Compound & Space group & Theory & net spin moment [Bohr magnetons per atom] \\
\hline
Ba$_{3}$HfO$_{5}$ & Pmm2 & r2SCAN & 0.00 \\
NaCaLuH$_{6}$ & P$\bar{6}$ & r2SCAN & 0.00 \\
MgMnO$_{3}$ ilmenite & - & r2SCAN+U & 0.60 \\
LiNiF$_{2}$ & I4$_{1}$/amd & r2SCAN+U & 0.00 \\
LaSi2P6 & Cmc21 & r2SCAN+rVV10 & 0.00 \\
HfTaPb5Te & P4/nmm & PBEsol & 0.00 \\
MoSeS & Pm & r2SCAN & 0.00 \\
CaY$_{3}$ScSi$_{3}$ & P$\bar{3}$1m & PBEsol & 0.00 \\